DFT (r2SCAN) predicts that PdRhTiMg in F4̄3m has a volume per atom of 15.1 Å³/atom.

DFT (r2SCAN) gives Pt₂SrSbAs in P4/nmm a volume per atom of 21.7 Å³/atom.

r²SCAN+rVV10 gives C₁₄H₉ClF₂O₂S in P1̄ an occupation n_2p per C atom of 2.8, an occupied C 2p band center relative to the valence band maximum of -4.65 eV, an occupation n_1s per H atom of 0.7, an occupied H 1s band center relative to the valence band maximum of -5.76 eV, an occupation n_2p per O atom of 4.8 and an occupied O 2p band center relative to the valence band maximum of -3.25 eV.

DFT (r2SCAN) predicts that Mg₆BaSi₂ in P4/mmm has an electronic DOS at the Fermi energy of 0.29 per eV per atom.